DFT results

At the r2SCAN level, monoclinic RbPt3AlO8 in Cm shows an electron mass (at 2° from c) of 2.5 m_e, an electron mass (along b) of 4.3 m_e and an electron mass (at 2° from the normal to the bc plane) of 15 m_e.
According to r2SCAN, triclinic SrGe2O5 in P-1 has an electron mass (at 23° from b) of 0.34 m_e, an electron mass (at 15° from the normal to the ab plane) of 0.34 m_e and an electron mass (at 23° from the normal to the bc plane) of 0.39 m_e.
At the r²SCAN+U+rVV10 level, trigonal WO3N2H4 in P3221 shows an electron mass (in the ab plane) of 24 m_e and an electron mass (along c) of 0.72 m_e.
At the r²SCAN+U level, monoclinic Ba3Cr2ZrO9 in C2 shows an electron mass (along b) of 10 m_e and an electron mass (along a) of 22 m_e.
According to r2SCAN, YTi2TaO8 in C2/m has an electron mass (along b) of 0.82 m_e, an electron mass (along c) of 1.7 m_e and an electron mass (along a) of 7.7 m_e.
According to r²SCAN+U, tetragonal NiPdTeO6 in P42nm has an electron mass (in the ab plane) of 0.61 m_e and an electron mass (along c) of 1.9 m_e.
At the r²SCAN+rVV10 level, Cs2Pb2Br5F in Amm2 shows an electron mass (along c) of 0.14 m_e, an electron mass (along a) of 1.0 m_e and an electron mass (along b) of 2.3 m_e.
At the r2SCAN level, tetragonal La5InS8 in I-4 shows an electron mass (in the ab plane) of 0.98 m_e and an electron mass (along c) of 1.2 m_e.
At the r²SCAN+rVV10 level, Sr3GeBr2 in Immm shows an electron mass (along a) of 0.22 m_e, an electron mass (along c) of 0.37 m_e and an electron mass (along b) of 0.84 m_e.
At the r2SCAN level, RbCu(CO3)2 in R-3 shows an electron mass (in the ab plane) of 10 m_e and an electron mass (along c) of 43 m_e.
At the r2SCAN level, triclinic Li4CrNbTe2O12 in P1 shows an electron mass (at 18° from a) of 0.73 m_e, an electron mass (at 17° from b) of 0.79 m_e and an electron mass (at 11° from the normal to the ab plane) of 2.0 m_e.
At the r²SCAN+U level, Tl2WF6 in P21/c shows an electron mass (along b) of 28 m_e and an electron mass (at 3° from c) of 30 m_e.
At the r²SCAN+rVV10 level, monoclinic C11H13N2O5PZn in P21 shows an electron mass (along b) of 2.6 m_e and an electron mass (along a) of 5.8 m_e.
At the r2SCAN level, Li2Ca3PuO6 in C2/m shows an electron mass (at 10° from the normal to the ab plane) of 14 m_e and an electron mass (along b) of 17 m_e.
At the r2SCAN level, triclinic BaHf15O31 in P1 shows an electron mass (along a) of 2.5 m_e and an electron mass (at 2° from the normal to the ac plane) of 36 m_e.
At the r2SCAN level, Na2CuSiS4 in I-4 shows an electron mass (in the ab plane) of 3.4 m_e and an electron mass (along c) of 1.6 m_e.
According to r²SCAN+rVV10, rhombohedral In2GaNpBr6 in R3 has an electron mass (in the ab plane) of 46 m_e.
According to r2SCAN, orthorhombic Sr3BCNCl2 in Pnma has an electron mass (along b) of 0.44 m_e, an electron mass (along a) of 0.74 m_e and an electron mass (along c) of 0.87 m_e.
At the r²SCAN+rVV10 level, monoclinic K2PmScSe4 in P2/m shows an electron mass (at 4° from a) of 0.58 m_e, an electron mass (along b) of 0.60 m_e and an electron mass (at 4° from the normal to the ab plane) of 1.2 m_e.
According to r2SCAN, orthorhombic Li2ScO2F in Pmmn has an electron mass (along a) of 0.88 m_e, an electron mass (along b) of 6.2 m_e and an electron mass (along c) of 17 m_e.
At the r²SCAN+rVV10 level, monoclinic C9H9N5O3 in Cc shows an electron mass (normal to the bc plane) of 9.8 m_e and an electron mass (along c) of 29 m_e.
According to r²SCAN+rVV10, orthorhombic RbBCl3 in Pnnm has an electron mass (along a) of 0.71 m_e, an electron mass (along b) of 0.74 m_e and an electron mass (along c) of 0.87 m_e.
According to r2SCAN, Rb2EuF6 in P-3m1 has an electron mass (in the ab plane) of 8.4 m_e and an electron mass (along c) of 30 m_e.
At the r2SCAN level, monoclinic SrAl2Ge2O8 in C2/c shows an electron mass (at 12° from [10−1]) of 0.46 m_e and an electron mass (across that direction) of 0.45 m_e.